| compound | functional | remark | E_a from the adsorbed reactant [eV] |
|---|---|---|---|
| the reaction CH3C(O)CHCCCH* → CH2C(O)CHCCCH* + H* on Rh(100) | rev-vdW-DF2 | this method missed its lab check | 0.41 |